[PBEsol] Pd₇ZnSb₂As₂ (space group C2/m), gallium on the zinc site, 1 out of 4: substitution energy = -0.8 eV
[LDA] MgZnSi₂P₄ (space group I-4), tin on the phosphorus site, 1 out of 16 (remark: doubtful: it includes the strain energy of another functional's geometry): substitution energy = 2.2 eV